DFT results

cubic SrTiO3 in Pm-3m, -1% biaxial strain in the (001) plane | PET-MAD-S 1.6 (machine-learned potential) | energy relative to the unstrained structure 2.884 meV/atom | mean in-plane stress σ∥ (positive = tensile) -3.929 GPa